According to HSEsol, the (101) surface of LaCu2Zn4 (space group I4/mmm) (12.1 Å film) has a work function of 4.50 eV.

According to DFT-LDA, AlRu2Nb(110) surface (space group P4/mmm, No. 123) (8.7 Å film) (remark: doubtful: it includes the strain energy of another functional's geometry) has a surface energy of 2.61 J/m2.

According to r²SCAN-L, a neutral B interstitial in La2Rh3Ge (space group R-3m) (24-atom cell) has a density of states within about 0.4 eV of the Fermi level of 0.543 states/eV per atom.

According to DFT (PBEsol), Au2Mg3Ge4 (space group C2/m, No. 12) has a volume of 18.9 Å³/atom.